compound  symmetry  system  functional  remark  result
hexagonal Mo4InGeC2  P-6m2  N_C, 1-in-8 replacement  HSE06 hybrid DFT  -  DOS near EF (about ±0.4 eV) 0.450 states/eV per atom
monoclinic intermetallic Ca6Mg5Al  C2/m  Mn_Mg (site 1 of 3), 1-in-10 replacement  rev-vdW-DF2  -  DOS near EF (about ±0.4 eV) 0.826 states/eV per atom; spin polarization near EF -8.48 %; net spin magnetization integrated over the cell 4.034 Bohr magnetons; maximum local spin moment 3.930 Bohr magnetons
Ca2PdZn4Si3  P-4m2  Cd substituting for Ca, 1 in 8  r2SCAN+SOC  -  DOS near EF (about ±0.4 eV) 0.301 states/eV per atom
tetragonal intermetallic Ir2RhCo4Ni  P4/mmm  -  r2SCAN meta-GGA  -  DOS near EF (about ±0.4 eV) 0.929 states/eV per atom; spin polarization near EF -47.93 %; maximum local spin moment 2.167 Bohr magnetons
hexagonal hafnium(IV) telluride (HfTe2)  P6_3mc  Ta_Hf, 1-in-8 replacement  r2SCAN meta-GGA  doubtful  DOS near EF (about ±0.4 eV) 0.263 states/eV per atom
orthorhombic ordered In1.5Ga0.5NAs  Cmm2  neutral As_N, 32-atom host supercell  TM  -  DOS near EF (about ±0.4 eV) 0.141 states/eV per atom
rhombohedral zirconium vanadium carbide ZrV3C4  R-3m  -  DFT (PBEsol)  -  DOS near EF (about ±0.4 eV) 0.471 states/eV per atom
tetragonal intermetallic Ti2Ru3IrAl2  P4/mmm  neutral Va_Ti, 32-atom host supercell  r2SCAN meta-GGA  -  DOS near EF (about ±0.4 eV) 0.506 states/eV per atom
trigonal intermetallic Sr6RhPt  P-31c  -  DFT (PBEsol)  -  DOS near EF (about ±0.4 eV) 0.616 states/eV per atom
orthorhombic ordered Co2Si0.5Ge0.5  Pmn2_1  -  DFT-LDA  -  DOS near EF (about ±0.4 eV) 1.103 states/eV per atom; spin polarization near EF -6.06 %; maximum local spin moment 0.259 Bohr magnetons
rhombohedral ordered W1.5Mo1.5Al  R32  Ga_Al, 1-in-8 replacement  vdW-DF-cx  -  DOS near EF (about ±0.4 eV) 0.409 states/eV per atom
tetragonal intermetallic FeCo2Ga  P4/mmm  -  r2SCAN meta-GGA  -  DOS near EF (about ±0.4 eV) 0.565 states/eV per atom; spin polarization near EF -28.91 %; maximum local spin moment 2.997 Bohr magnetons
tetragonal strontium magnesium iridium silicide SrMg2Ir4Si4  I-42m  neutral Va_Mg, 33-atom host supercell  mBEEF  -  DOS near EF (about ±0.4 eV) 0.389 states/eV per atom
tetragonal strontium manganese tin oxide Sr4MnSnO8  P4/mmm  -  DFT-LDA  not the ground state  DOS near EF (about ±0.4 eV) 0.216 states/eV per atom; spin polarization near EF 85.45 %; maximum local spin moment 2.630 Bohr magnetons
cubic intermetallic MoNi7  Fm-3m  Pb_Mo, 1-in-4 replacement  HSE06 hybrid DFT  -  DOS near EF (about ±0.4 eV) 0.443 states/eV per atom; spin polarization near EF 28.56 %; net spin magnetization integrated over the cell 19.47 Bohr magnetons; maximum local spin moment 1.212 Bohr magnetons
Co3NiSi2  Pmn21  Ir substituting for Co (site 2 of 3), 1 in 12  DFT (PBEsol)  -  DOS near EF (about ±0.4 eV) 0.791 states/eV per atom; spin polarization near EF -17.54 %; net spin magnetization integrated over the cell 5.328 Bohr magnetons; maximum local spin moment 0.576 Bohr magnetons